DFT results

| compound | symmetry | system | functional | remark | result |
|---|---|---|---|---|---|
| BaCa2Ti3O9 | Cmmm | on the lattice of BaSr2Ti3O9 | PBE | doubtful | hole effective mass (harmonic mean over directions) 1.216 m₀ |
| Pb4CdSnTe6 | P-3m1 | - | PBEsol | - | hole effective mass (harmonic mean over directions) 0.181 m₀ |
| SnSb₂Te₄ | - | two-dimensional crystal, strained +3% along both in-plane axes | LDA | - | hole effective mass (harmonic mean over directions) 0.391 m₀; strain energy Es 12.04 meV/atom; mean in-plane 2D stress (positive = tensile) 2.948 N/m |
| ordered In₀.₇₅Al₀.₂₅P | P-43m | (001)-plane biaxial strain: +2.4%, cell clamped out of plane | r2SCAN | - | hole effective mass (harmonic mean over directions) 0.227 m₀; strain energy Es 13.58 meV/atom; ⟨σ∥⟩ (tension positive) 3.542 GPa |
| ordered W₀.₂₅Mo₀.₇₅Se₂ | P-6m2 | - | LDA | - | hole effective mass (harmonic mean over directions) 1.023 m₀ |
| α-BeI₂ | - | - | PBE+D3 | doubtful | hole effective mass (harmonic mean over directions) 0.727 m₀ |
| M'-YTaO₄ | - | (100)-plane biaxial strain: +2% | PBEsol | - | hole effective mass (harmonic mean over directions) 1.892 m₀; strain energy Es 7.442 meV/atom; ⟨σ∥⟩ (tension positive) 4.976 GPa |
| antifluorite K₂Se | Fm-3m | - | PBEsol | doubtful | hole effective mass (harmonic mean over directions) 8.486 m₀ |
| In₃BP₄ | P-43m | at a pressure of 1 GPa | GLLB-SC | - | hole effective mass (harmonic mean over directions) 0.499 m₀ |
| Pb₂BiTaO₆ | Pmm2 | - | TPSS | - | hole effective mass (harmonic mean over directions) 1.383 m₀ |
| GaAlS₃ | R-3 | - | PBEsol | - | hole effective mass (harmonic mean over directions) 0.601 m₀; G_VRH 40.66 GPa; E_VRH 107.2 GPa; C11 169.6 GPa; C12 76.94 GPa |
| PbGe₃Se₄ | Pm | - | LDA | - | hole effective mass (harmonic mean over directions) 0.421 m₀ |
| MgZnSn2O6 | R3 | - | vdW-DF-C09 | - | hole effective mass (harmonic mean over directions) 2.056 m₀ |
| CdInAlS₄ | - | two-dimensional crystal | PBE | doubtful | hole effective mass (harmonic mean over directions) 0.742 m₀ |
| Ge₂Si | P3m1 | uniaxial strain ∥ [11-20]: +1.5% | LAK | - | hole effective mass (harmonic mean over directions) 0.135 m₀ |
| Ag₄FCl₃ | P4/mmm | - | PBE+D3(BJ) | - | hole effective mass (harmonic mean over directions) 0.675 m₀ |
| SrSnO₃ | Cmmm | constrained to the SrTiO₃ lattice | GLLB-SC | doubtful | hole effective mass (harmonic mean over directions) 1.093 m₀ |
| ordered Mg₀.₂Zn₀.₈O | I-4m2 | (110)-plane biaxial strain: +2% | WC | - | hole effective mass (harmonic mean over directions) 0.573 m₀ |
| ordered PbS₀.₂₅Se₀.₅Te₀.₂₅ | P3m1 | - | r2SCAN | - | hole effective mass (harmonic mean over directions) 0.504 m₀ |
| Ba₂YTaF₁₂ | C222 | uniaxial strain ∥ [010]: +1% | PBEsol | doubtful: the differences between the cells may be largely numerical noise or rounding | hole effective mass (harmonic mean over directions) 5.545 m₀ |
| ordered Ga₁.₅Al₀.₅O₃ | Cm | (001)-plane biaxial strain: +1% | PBE | doubtful | hole effective mass (harmonic mean over directions) 3.735 m₀ |
| ordered W₀.₇₅Mo₀.₂₅O₃ | P4/mmm | - | r2SCAN | doubtful | hole effective mass (harmonic mean over directions) 1.710 m₀ |
| Pb₂CaI₆ | P3m1 | (0001)-plane biaxial strain: +0.75% | LDA | - | hole effective mass (harmonic mean over directions) 0.677 m₀; strain energy Es 0.382 meV/atom; ⟨σ∥⟩ (tension positive) 0.222 GPa |
| As₂S₃ | P-1 | uniaxial strain ∥ [100]: -2.25% | LDA | - | hole effective mass (harmonic mean over directions) 1.342 m₀ |